low-cristobalite SiO2(101) with 4.9 single silanol groups per square nanometre, reaction O-Co(C5H5)* + NH3 → O-Co(NH2)* + CpH (co-reactant's ligand exchange; following O-H* + CoCp2 → O-Co(C5H5)* + CpH; the grafted Co is bonded to one O and one OH of the surface), 1.63 nm² cell / RPBE//r²SCAN+rVV10 (remark: not checked against measurements; the reference surface isn't in its lowest form) / product desorption energy 0.48 eV